Relaxed structures from a DFT study of these cases:
- an S vacancy with added 2 H near the interface of amorphous HfO2 on monolayer WS2
- an S vacancy near the interface of amorphous HfO2 on monolayer WS2

They can include metastable forms and reference structures, such as a clean host or a free molecule. Learned potentials proposed many of the starting structures, and made any amorphous part.

A periodic cell (H10Hf46O96S31W16, charge +2), relaxed in r2SCAN+rVV10:
199
Lattice="12.6808 0 0 0 10.9819 0 0 0 19.6542" pbc="T T T"
S 1.369 1.377 1.524
S 4.515 1.406 1.478
S 7.675 1.38 1.513
S 9.29 4.124 1.534
S 12.477 4.13 1.541
S 2.962 4.151 1.549
S 6.08 4.152 1.512
S 1.382 6.89 1.548
S 7.682 6.894 1.528
S 10.881 6.873 1.514
S 12.48 9.638 1.523
S 2.946 9.663 1.524
S 10.879 1.389 1.562
S 4.512 6.912 1.571
S 6.119 9.671 1.564
S 9.291 9.653 1.551
W 2.968 0.506 3.072
W 6.072 0.523 3.078
W 9.263 0.49 3.107
W 12.473 0.467 3.113
W 1.392 3.205 3.111
W 4.533 3.197 3.069
W 7.668 3.216 3.072
W 10.881 3.227 3.111
W 2.956 5.972 3.134
W 6.106 5.976 3.104
W 9.276 5.973 3.077
W 12.472 5.969 3.096
W 1.378 8.725 3.104
W 7.692 8.722 3.104
W 10.894 8.708 3.075
W 4.529 8.759 3.115
H 4.537 1.406 4.071
S 6.094 4.11 4.643
S 9.263 4.142 4.644
S 10.861 6.875 4.631
S 9.299 9.608 4.625
S 1.4 1.382 4.657
S 7.639 1.415 4.659
S 10.855 1.391 4.667
S 2.988 4.096 4.678
S 12.476 4.143 4.665
S 1.368 6.89 4.68
S 4.545 6.913 4.681
S 7.699 6.887 4.657
S 12.469 9.609 4.652
S 2.965 9.687 4.667
S 6.099 9.69 4.671
H 9.054 10.117 6.735
H 11.194 7.413 7.116
O 2.462 1.997 7.201
H 9.048 3.419 7.188
O 12.076 2.575 7.319
O 11.88 10.649 7.294
H 6.304 5.432 7.444
O 12.11 7.496 7.412
O 9.136 10.827 7.38
O 6.701 6.316 7.55
Hf 10.734 1.206 7.602
O 1.588 4.761 7.607
O 3.626 6.648 7.569
O 5.332 3.892 7.755
O 4.301 9.784 7.841
O 8.963 2.816 7.947
O 1.901 9.759 7.984
Hf 3.601 4.761 8.23
Hf 3.087 0.504 8.332
O 5.16 1.095 8.253
Hf 1.056 2.846 8.334
O 11.045 4.956 8.395
Hf 12.647 9.28 8.444
O 7.556 8.993 8.488
Hf 0.118 5.82 8.592
Hf 6.572 2.6 8.661
Hf 3.261 8.199 8.665
Hf 5.969 10.219 8.867
O 1.304 7.5 9.089
O 7.491 0.699 9.275
O 1.025 1.116 9.31
Hf 7.193 7.062 9.263
O 9.107 6.428 9.43
O 10.685 8.85 9.429
Hf 9.089 10.075 9.436
O 10.48 0.723 9.494
O 3.01 3.2 9.527
O 7.459 4.405 9.56
Hf 9.592 4.399 9.638
O 5.279 8.07 9.596
O 0.699 4.261 9.987
O 3.63 5.616 10.094
O 3.146 0.178 10.334
O 0.437 9.685 10.394
O 5.932 2.559 10.528
O 12.156 6.547 10.452
O 11.142 3.202 10.599
O 3.053 8.284 10.821
O 5.777 10.589 10.8
O 8.425 8.553 10.863
O 8.562 2.683 11.044
Hf 10.19 7.36 10.954
O 6.508 6.243 11.093
Hf 1.139 0.515 11.207
Hf 0.883 7.9 11.21
Hf 2.796 4.046 11.346
Hf 4.607 6.916 11.336
O 8.867 10.947 11.347
Hf 7.091 1.091 11.438
Hf 10.308 1.59 11.359
O 10.229 5.342 11.413
Hf 6.814 4.191 11.546
Hf 12.17 4.699 11.656
Hf 4.018 10.163 11.854
O 1.474 5.566 11.967
O 1.738 2.334 12.077
O 4.816 4.398 12.197
O 11.62 8.264 12.155
O 12.029 0.768 12.264
O 5.256 8.591 12.476
O 2.067 10.281 12.527
Hf 8.246 9.322 12.775
O 6.812 2.482 13.047
O 8.16 4.721 13.049
O 9.259 7.42 13.014
O 4.513 0.594 13.086
O 1.485 7.936 13.083
O 3.743 6.593 13.214
O 7.125 10.911 13.206
O 9.79 1.72 13.342
O 12.282 3.613 13.391
O 2.733 4.074 13.628
O 9.935 9.851 13.572
O 12.178 6.182 13.685
Hf 1.765 6.117 14.017
Hf 1.312 2.628 14.124
Hf 11.051 7.972 14.075
Hf 11.147 0.386 14.193
O 6.011 5.997 14.217
Hf 8.52 3.065 14.274
Hf 5.044 7.809 14.339
Hf 5.874 0.923 14.448
Hf 4.596 4.535 14.364
Hf 8.046 6.317 14.413
O 7.193 8.364 14.431
Hf 1.605 9.499 14.41
O 12.239 9.615 14.617
O 1.735 0.592 14.707
O 3.572 9.152 14.858
O 4.774 2.581 15.088
Hf 11.547 4.816 15.191
O 9.982 6.212 15.162
O 0.924 4.588 15.339
O 12.449 1.79 15.368
O 1.392 7.576 15.423
O 7.529 1.819 15.53
O 10.167 3.301 15.501
O 7.808 4.557 15.544
O 3.397 5.793 15.514
O 5.736 10.372 15.758
O 10.15 0.581 15.893
O 9.857 8.763 15.952
O 2.298 2.66 16.123
O 11.974 6.605 16.425
O 5.254 7.85 16.366
O 7.843 6.959 16.515
O 5.266 4.504 16.637
Hf 7.124 8.931 16.609
Hf 1.317 0.764 16.742
O 1.681 9.723 16.687
Hf 3.904 9.529 16.86
Hf 4.181 2.608 17.029
Hf 11.269 2.138 17.061
Hf 10.143 7.124 17.135
O 11.825 4.143 17.193
O 3.414 0.597 17.318
Hf 1.212 4.059 17.305
Hf 7.163 5.094 17.348
Hf 0.82 7.775 17.272
O 8.074 10.565 17.338
O 12.095 0.162 17.445
Hf 10.293 10.183 17.412
Hf 7.921 1.609 17.458
Hf 3.794 6.038 17.461
O 3.073 7.95 17.836
O 5.821 1.528 17.931
O 1.607 5.978 17.897
H 5.483 0.622 17.971
O 0.58 2.269 18.025
O 11.595 8.506 17.961
O 3.233 4.057 18.087
O 7.629 3.423 18.213
O 9.161 5.618 18.22
O 5.689 9.339 18.203
O 9.789 1.422 18.256
O 8.963 8.5 18.322
O 5.658 6.177 18.526
H 9.571 4.848 18.63
H 5.811 7.081 18.838
H 5.973 9.855 18.966
H 8.828 8.308 19.254

A periodic cell (H10Hf46O96S31W16, charge +1, net moment 1 μB), relaxed in r2SCAN+rVV10:
199
Lattice="12.6808 0 0 0 10.9819 0 0 0 19.6542" pbc="T T T"
S 1.328 1.382 1.519
S 4.489 1.387 1.484
S 7.685 1.389 1.466
S 10.856 1.39 1.549
S 2.91 4.14 1.542
S 6.031 4.121 1.519
S 9.25 4.117 1.527
S 12.427 4.134 1.528
S 1.343 6.891 1.539
S 7.646 6.864 1.511
S 10.842 6.867 1.506
S 6.081 9.603 1.507
S 9.261 9.637 1.53
S 12.448 9.636 1.516
S 2.915 9.665 1.529
S 4.469 6.897 1.562
W 6.101 0.467 2.999
W 2.919 0.548 3.079
W 9.236 0.483 3.078
W 12.438 0.467 3.106
W 1.329 3.213 3.102
W 4.439 3.168 3.08
W 7.634 3.199 3.062
W 10.839 3.225 3.102
W 2.911 5.961 3.122
W 6.065 5.955 3.089
W 9.237 5.961 3.069
W 12.431 5.969 3.087
W 1.345 8.726 3.093
W 4.498 8.746 3.1
W 7.652 8.699 3.072
W 10.859 8.702 3.061
H 4.165 1.574 4.119
S 7.6 1.385 4.629
S 6.039 4.082 4.628
S 9.218 4.132 4.636
S 7.656 6.875 4.64
S 10.819 6.873 4.622
S 9.253 9.6 4.597
S 12.433 9.605 4.639
S 6.075 9.683 4.641
S 1.34 1.396 4.664
S 10.812 1.383 4.656
S 2.919 4.099 4.682
S 12.424 4.15 4.66
S 1.332 6.891 4.669
S 4.507 6.899 4.663
S 2.936 9.699 4.652
H 9.015 10.122 6.701
H 11.261 7.439 7.007
O 2.493 2.034 7.225
H 9.023 3.416 7.164
O 12.07 2.586 7.338
O 11.905 10.671 7.292
H 6.302 5.436 7.425
O 12.142 7.518 7.393
O 9.155 10.799 7.374
Hf 10.73 1.209 7.563
O 1.599 4.77 7.614
O 6.707 6.311 7.557
O 3.644 6.638 7.612
O 5.34 3.893 7.78
O 4.316 9.796 7.835
O 8.95 2.826 7.935
O 1.915 9.778 7.985
Hf 3.106 0.524 8.326
O 5.18 1.102 8.255
Hf 1.054 2.858 8.339
Hf 3.606 4.748 8.253
O 11.041 4.98 8.372
Hf 12.661 9.295 8.428
O 7.572 8.982 8.489
Hf 0.123 5.831 8.578
Hf 6.594 2.604 8.653
Hf 3.268 8.219 8.652
Hf 5.988 10.218 8.853
O 1.314 7.512 9.087
O 7.508 0.691 9.267
O 1.041 1.123 9.308
Hf 7.21 7.049 9.262
O 9.124 6.435 9.43
O 10.709 8.851 9.43
Hf 9.108 10.067 9.42
O 10.475 0.733 9.465
O 3.009 3.205 9.566
O 7.478 4.417 9.565
Hf 9.611 4.404 9.621
O 5.301 8.082 9.59
O 0.655 4.27 9.944
O 3.68 5.59 10.135
O 3.165 0.195 10.332
O 0.452 9.701 10.385
O 5.958 2.555 10.525
O 12.183 6.552 10.455
O 11.145 3.2 10.589
O 3.07 8.302 10.797
O 5.792 10.585 10.787
O 8.446 8.546 10.864
O 8.573 2.676 11.033
Hf 10.213 7.358 10.951
O 6.516 6.238 11.103
Hf 1.163 0.528 11.2
Hf 0.894 7.925 11.198
Hf 10.321 1.584 11.338
Hf 4.629 6.958 11.314
O 8.887 10.938 11.335
Hf 7.113 1.081 11.423
Hf 2.892 4.033 11.399
O 10.253 5.342 11.4
Hf 6.847 4.181 11.551
Hf 12.198 4.691 11.638
Hf 4.035 10.18 11.851
O 1.507 5.508 11.973
O 1.771 2.333 12.086
O 12.046 0.775 12.244
O 4.866 4.315 12.247
O 11.642 8.271 12.15
O 5.261 8.605 12.49
O 2.082 10.273 12.515
Hf 8.267 9.311 12.771
O 9.284 7.412 13.014
O 4.525 0.619 13.071
O 6.853 2.461 13.05
O 8.195 4.707 13.052
O 1.524 7.923 13.064
O 3.772 6.57 13.175
O 7.137 10.894 13.187
O 9.807 1.715 13.326
O 12.305 3.613 13.386
O 9.955 9.848 13.559
O 2.776 4.059 13.665
O 12.206 6.186 13.68
Hf 1.797 6.108 14.006
Hf 1.332 2.624 14.123
Hf 11.074 7.969 14.074
Hf 11.169 0.383 14.172
O 6.041 5.984 14.211
Hf 8.543 3.054 14.28
Hf 5.049 7.783 14.34
Hf 5.901 0.918 14.429
Hf 4.64 4.518 14.402
Hf 8.071 6.313 14.415
O 7.205 8.354 14.425
Hf 1.632 9.489 14.403
O 12.267 9.616 14.593
O 1.752 0.584 14.692
O 3.599 9.149 14.858
O 4.801 2.552 15.116
Hf 11.575 4.814 15.179
O 10.011 6.203 15.159
O 0.953 4.594 15.336
O 12.463 1.78 15.355
O 1.404 7.571 15.407
O 10.195 3.295 15.486
O 7.832 4.549 15.541
O 3.449 5.84 15.496
O 7.533 1.818 15.552
O 5.756 10.392 15.746
O 10.171 0.569 15.868
O 9.914 8.745 15.927
O 2.299 2.652 16.11
O 12.007 6.589 16.429
O 5.284 7.846 16.366
O 7.871 6.952 16.505
O 5.294 4.51 16.62
Hf 7.125 8.916 16.615
Hf 1.318 0.753 16.727
O 1.688 9.717 16.675
Hf 3.945 9.554 16.864
Hf 11.28 2.135 17.046
Hf 4.177 2.553 17.036
Hf 10.181 7.115 17.135
O 11.846 4.135 17.177
O 3.403 0.598 17.295
Hf 1.232 4.051 17.301
Hf 0.856 7.772 17.266
O 8.095 10.554 17.308
O 12.102 0.158 17.433
Hf 7.199 5.088 17.35
Hf 10.312 10.172 17.388
Hf 7.923 1.584 17.473
Hf 3.825 6.04 17.458
O 3.102 7.953 17.81
O 1.653 5.969 17.881
O 11.626 8.502 17.946
O 0.589 2.26 18.009
O 5.824 1.622 18.107
O 3.26 4.031 18.061
O 9.793 1.416 18.225
O 7.696 3.427 18.218
O 9.189 5.618 18.21
O 5.698 9.389 18.176
O 8.991 8.499 18.292
O 5.684 6.142 18.52
H 9.574 4.866 18.674
H 5.934 10.181 18.677
H 5.928 2.146 18.919
H 5.848 6.967 18.995
H 8.857 8.377 19.237

A periodic cell (H10Hf46O96S31W16, charge -2), relaxed in r2SCAN+rVV10:
199
Lattice="12.6808 0 0 0 10.9819 0 0 0 19.6542" pbc="T T T"
S 1.279 1.459 1.518
S 4.447 1.484 1.515
S 7.651 1.456 1.472
S 2.822 4.199 1.508
S 6.077 4.193 1.472
S 9.237 4.18 1.529
S 12.391 4.181 1.533
S 1.278 6.941 1.494
S 4.435 6.942 1.503
S 7.635 6.944 1.476
S 10.809 6.934 1.488
S 2.87 9.668 1.461
S 6.035 9.696 1.495
S 9.226 9.726 1.506
S 12.397 9.717 1.49
S 10.815 1.47 1.558
W 2.879 0.494 3.025
W 6.056 0.556 3.019
W 6.051 6.02 3.042
W 1.3 8.772 3.044
W 4.444 8.779 3.038
W 7.616 8.775 3.033
W 10.819 8.774 3.036
W 12.402 0.539 3.094
W 9.197 0.563 3.079
W 1.295 3.275 3.109
W 4.452 3.34 3.068
W 7.626 3.265 3.059
W 10.81 3.296 3.115
W 2.863 6.02 3.066
W 9.212 6.035 3.055
W 12.389 6.029 3.071
H 4.43 0.683 4.012
H 4.438 2.276 4.371
S 1.359 1.42 4.637
S 6.051 4.21 4.622
S 9.19 4.212 4.639
S 1.3 6.952 4.628
S 4.47 6.952 4.6
S 7.617 6.959 4.603
S 10.787 6.952 4.607
S 2.884 9.692 4.626
S 6.037 9.723 4.609
S 9.207 9.665 4.57
S 12.403 9.664 4.603
S 10.779 1.444 4.672
S 7.548 1.46 4.651
S 2.893 4.207 4.659
S 12.398 4.22 4.664
H 8.956 10.117 6.668
H 11.38 7.43 6.83
H 8.964 3.384 7.151
O 2.509 2.046 7.278
O 11.909 10.667 7.321
O 12.04 2.577 7.405
H 6.288 5.422 7.387
O 12.167 7.501 7.39
O 9.152 10.739 7.382
Hf 10.705 1.189 7.516
O 1.58 4.748 7.648
O 6.691 6.284 7.58
O 3.642 6.596 7.655
O 5.326 3.853 7.815
O 8.913 2.818 7.943
O 4.303 9.765 7.854
O 1.905 9.752 8.009
Hf 3.097 0.499 8.334
O 5.167 1.071 8.279
Hf 3.588 4.703 8.266
Hf 1.04 2.838 8.369
O 11.011 4.97 8.382
Hf 12.651 9.273 8.429
O 7.557 8.945 8.507
Hf 0.099 5.808 8.583
Hf 6.589 2.573 8.663
Hf 3.255 8.19 8.664
Hf 5.977 10.185 8.861
O 1.302 7.48 9.107
O 7.492 0.654 9.268
O 1.047 1.094 9.326
Hf 7.192 7.01 9.281
O 10.431 0.725 9.438
O 9.107 6.412 9.447
O 10.704 8.83 9.445
Hf 9.096 10.039 9.413
O 2.988 3.187 9.612
O 7.46 4.401 9.588
Hf 9.594 4.379 9.627
O 5.29 8.054 9.605
O 0.608 4.243 9.95
O 3.688 5.55 10.163
O 3.172 0.167 10.344
O 0.447 9.678 10.392
O 5.948 2.52 10.537
O 12.172 6.527 10.466
O 11.117 3.179 10.604
O 3.059 8.275 10.803
O 5.79 10.545 10.799
O 8.435 8.517 10.877
O 8.552 2.637 11.023
Hf 10.203 7.335 10.964
O 6.501 6.209 11.13
Hf 1.169 0.505 11.215
Hf 0.877 7.905 11.207
Hf 10.304 1.548 11.324
Hf 4.615 6.937 11.329
O 8.87 10.908 11.334
Hf 7.098 1.048 11.443
Hf 2.913 4.002 11.448
O 10.242 5.32 11.409
Hf 6.835 4.144 11.576
Hf 12.185 4.664 11.656
Hf 4.036 10.159 11.874
O 1.501 5.457 11.988
O 1.786 2.294 12.114
O 12.038 0.747 12.213
O 11.633 8.242 12.157
O 4.866 4.259 12.283
O 5.248 8.582 12.507
O 2.079 10.234 12.521
Hf 8.254 9.278 12.785
O 9.279 7.376 13.017
O 4.546 0.598 13.076
O 6.852 2.423 13.059
O 8.195 4.662 13.053
O 1.511 7.883 13.069
O 3.754 6.547 13.173
O 7.139 10.866 13.209
O 9.803 1.686 13.312
O 12.307 3.577 13.39
O 9.951 9.817 13.542
O 2.777 4.028 13.696
O 12.194 6.148 13.685
Hf 1.789 6.071 14.023
Hf 11.055 7.931 14.093
Hf 11.176 0.355 14.159
Hf 1.329 2.592 14.164
O 6.027 5.946 14.201
Hf 8.533 3.002 14.311
Hf 8.061 6.271 14.416
Hf 5.037 7.745 14.361
O 7.195 8.301 14.421
Hf 1.612 9.446 14.415
Hf 5.903 0.876 14.482
Hf 4.638 4.469 14.464
O 12.253 9.582 14.57
O 1.718 0.54 14.688
O 3.564 9.089 14.865
O 4.785 2.497 15.139
Hf 11.567 4.773 15.203
O 10.002 6.159 15.161
O 12.441 1.758 15.361
O 0.945 4.561 15.351
O 1.365 7.53 15.412
O 10.19 3.261 15.477
O 7.813 4.519 15.526
O 3.44 5.821 15.501
O 7.528 1.776 15.571
O 5.713 10.278 15.692
O 10.185 0.528 15.828
O 9.932 8.694 15.897
O 2.267 2.595 16.125
O 11.991 6.541 16.446
O 5.251 7.777 16.38
O 7.865 6.91 16.494
O 5.301 4.5 16.595
Hf 7.094 8.865 16.636
Hf 1.29 0.721 16.738
O 1.651 9.671 16.667
Hf 3.914 9.51 16.878
Hf 11.223 2.082 17.062
Hf 4.24 2.469 17.112
Hf 10.175 7.104 17.144
O 11.83 4.082 17.18
O 8.087 10.51 17.155
O 3.354 0.531 17.3
Hf 1.234 3.985 17.324
Hf 0.836 7.728 17.286
O 12.079 0.116 17.412
Hf 7.219 5.053 17.359
Hf 10.262 10.176 17.387
Hf 3.82 5.993 17.478
Hf 7.742 1.53 17.554
O 3.067 7.911 17.808
O 5.799 1.591 17.923
O 1.636 5.924 17.866
O 0.546 2.209 18.019
O 11.602 8.465 17.952
O 7.881 3.417 18.126
O 3.259 4.005 18.053
O 9.758 1.239 18.208
O 5.664 9.37 18.159
O 9.169 5.656 18.252
O 8.942 8.504 18.269
O 5.687 6.051 18.516
H 5.863 10.111 18.748
H 9.526 4.921 18.767
H 5.825 6.667 19.247
H 8.816 8.366 19.215

A periodic cell (H10Hf46O96S31W16, charge -3, net moment 1 μB), relaxed in r2SCAN+rVV10:
199
Lattice="12.6808 0 0 0 10.9819 0 0 0 19.6542" pbc="T T T"
S 7.637 1.442 1.332
S 6.08 4.214 1.447
S 10.836 6.908 1.446
S 4.434 1.433 1.518
S 10.821 1.448 1.547
S 1.273 1.464 1.498
S 2.87 4.18 1.512
S 9.234 4.176 1.518
S 12.415 4.168 1.52
S 1.313 6.909 1.494
S 4.458 6.954 1.515
S 7.652 6.962 1.462
S 2.896 9.651 1.465
S 6.055 9.726 1.506
S 9.265 9.741 1.509
S 12.433 9.684 1.477
W 6.124 0.626 3.009
W 9.106 0.643 3.05
W 7.59 3.184 3.009
W 4.51 3.294 3.017
W 6.082 6.037 3.027
W 9.238 6.056 3.033
W 1.326 8.741 3.044
W 10.873 8.719 3.021
W 7.636 8.787 3.026
W 2.824 0.478 3.068
W 12.424 0.5 3.075
W 1.318 3.261 3.102
W 10.828 3.285 3.092
W 2.896 5.996 3.07
W 12.399 6.012 3.06
W 4.465 8.793 3.06
H 5.128 1.885 4.021
H 3.801 0.96 4.357
S 9.248 9.7 4.528
S 1.292 1.418 4.648
S 10.779 1.424 4.646
S 2.967 4.137 4.644
S 6.063 4.2 4.604
S 9.171 4.193 4.59
S 12.409 4.203 4.65
S 1.321 6.914 4.626
S 4.502 6.939 4.599
S 10.806 6.927 4.616
S 7.646 6.97 4.592
S 12.425 9.636 4.595
S 2.886 9.651 4.635
S 6.053 9.771 4.591
S 7.574 1.473 4.729
H 8.968 10.121 6.626
H 11.451 7.432 6.752
H 8.946 3.383 7.124
O 2.509 2.048 7.276
H 6.295 5.438 7.339
O 11.931 10.685 7.323
O 12.032 2.587 7.425
O 12.188 7.509 7.381
O 9.17 10.71 7.37
Hf 10.702 1.192 7.463
O 1.582 4.75 7.643
O 6.684 6.294 7.577
O 3.645 6.602 7.651
O 5.33 3.854 7.812
O 8.908 2.838 7.934
O 4.306 9.768 7.852
O 1.911 9.754 8.013
Hf 3.593 4.706 8.246
Hf 3.101 0.504 8.33
O 5.167 1.076 8.279
Hf 1.042 2.842 8.365
O 11.02 4.979 8.38
Hf 12.654 9.278 8.42
O 7.556 8.945 8.506
Hf 6.597 2.577 8.647
Hf 0.105 5.817 8.57
Hf 3.26 8.194 8.662
Hf 5.982 10.19 8.852
O 1.31 7.48 9.11
O 7.496 0.656 9.254
O 1.059 1.1 9.325
Hf 7.194 7.01 9.274
O 10.416 0.743 9.406
O 9.111 6.417 9.436
O 10.713 8.838 9.442
Hf 9.102 10.045 9.392
O 2.997 3.196 9.603
O 7.461 4.412 9.584
Hf 9.595 4.383 9.61
O 5.293 8.056 9.602
O 0.622 4.249 9.951
O 3.688 5.56 10.151
O 3.181 0.174 10.342
O 0.455 9.682 10.388
O 5.958 2.523 10.528
O 12.171 6.532 10.454
O 11.12 3.188 10.593
O 3.064 8.282 10.803
O 5.799 10.548 10.793
O 8.44 8.52 10.871
O 8.554 2.642 11.007
Hf 10.204 7.342 10.956
O 6.506 6.214 11.129
Hf 1.177 0.509 11.21
Hf 0.879 7.905 11.201
Hf 10.304 1.552 11.299
Hf 4.619 6.94 11.323
O 8.872 10.912 11.32
Hf 7.104 1.053 11.436
Hf 2.905 4.018 11.431
O 10.24 5.326 11.4
Hf 6.839 4.147 11.57
Hf 12.183 4.673 11.644
Hf 4.044 10.165 11.871
O 1.498 5.481 11.98
O 1.789 2.302 12.106
O 11.635 8.245 12.149
O 12.039 0.756 12.193
O 4.865 4.266 12.269
O 5.254 8.587 12.5
O 2.089 10.245 12.519
Hf 8.254 9.282 12.777
O 9.281 7.381 13.011
O 4.56 0.596 13.078
O 6.858 2.425 13.056
O 8.196 4.661 13.052
O 1.514 7.897 13.064
O 3.755 6.555 13.165
O 7.148 10.873 13.21
O 9.803 1.696 13.293
O 12.312 3.591 13.379
O 9.952 9.823 13.529
O 2.772 4.044 13.683
O 12.194 6.162 13.684
Hf 1.787 6.085 14.018
Hf 11.175 0.368 14.141
Hf 11.054 7.942 14.091
Hf 1.329 2.605 14.154
O 6.028 5.953 14.188
Hf 8.529 2.999 14.322
Hf 8.062 6.277 14.41
Hf 5.039 7.752 14.356
O 7.196 8.306 14.414
Hf 1.615 9.458 14.412
Hf 5.915 0.883 14.489
Hf 4.635 4.481 14.452
O 12.255 9.595 14.554
O 1.719 0.553 14.677
O 3.567 9.098 14.863
O 4.783 2.508 15.119
Hf 11.566 4.786 15.198
O 10.002 6.168 15.158
O 12.44 1.77 15.345
O 0.945 4.576 15.345
O 1.357 7.543 15.408
O 10.194 3.271 15.463
O 7.813 4.528 15.521
O 3.438 5.837 15.49
O 7.526 1.784 15.593
O 5.712 10.285 15.7
O 10.191 0.536 15.808
O 9.939 8.697 15.885
O 2.26 2.611 16.112
O 11.989 6.55 16.449
O 5.251 7.78 16.368
O 7.869 6.917 16.488
O 5.296 4.514 16.576
Hf 7.096 8.868 16.648
Hf 1.289 0.734 16.726
O 1.651 9.684 16.659
Hf 3.92 9.526 16.878
Hf 11.22 2.091 17.051
Hf 4.232 2.492 17.095
Hf 10.174 7.116 17.15
O 8.092 10.522 17.121
O 11.828 4.091 17.169
O 3.35 0.545 17.282
Hf 1.23 4 17.318
Hf 0.833 7.743 17.284
O 12.08 0.127 17.392
Hf 7.221 5.061 17.357
Hf 10.261 10.19 17.374
Hf 3.82 6.009 17.47
Hf 7.723 1.523 17.604
O 3.065 7.925 17.796
O 5.774 1.622 17.914
O 1.634 5.939 17.854
O 11.599 8.483 17.939
O 0.545 2.219 18.003
O 3.253 4.025 18.036
O 7.888 3.421 18.102
O 9.762 1.241 18.189
O 9.161 5.665 18.245
O 5.668 9.348 18.161
O 8.937 8.524 18.257
O 5.685 6.056 18.502
H 9.502 4.978 18.835
H 5.861 9.953 18.893
H 8.836 8.461 19.218
H 5.809 6.602 19.291
